Q: What does r²SCAN ΔSCF on r²SCAN+rVV10 geometries give for an N atom (bonded to 2 C and Sn; N-C 1.44 Å, N-Sn 2.02 Å) of intact adsorbed Sn(NMe2)4 on bare TiN(100) (coverage 0.86 per nm²) (remark: its lab check passed, but had no case like this; at best metastable, as a reacted form is lower)?
A: The initial-state part of the N 1s shift (relative to the substrate's own line) is 0.74 eV.

Q: What does r²SCAN ΔSCF on r²SCAN+rVV10 geometries give for an N atom (bonded to 2 O and La of the surface) of reacted NF3 (split into NO (with O from the slab, on La and O) and 3 × F (on La)) on bare hexagonal La2O3(0001) (coverage 0.83 per nm²) (remark: not checked against measurements; other products may be lower)?
A: The initial-state part of the N 1s shift (relative to N bonded to 3 F in gaseous NF3) is -3.44 eV.